First-principles data

Within hybrid DFT (HSE06), the (20-1) face of Ba2Ag(PO4)2 (C2/m) (terminated by Ba over O, from the bulk band edges) is found to have an ionization energy of 5.39 eV. Within r2SCAN+U, the (01-12) face of SrMnF6 (R-3m) (terminated by F over 2 F) is found to have a filled surface states above valence top of 0.44 eV, an empty surface states below conduction bottom of 0.22 eV and a tensile surface stress averaged over directions of 1.1 N/m.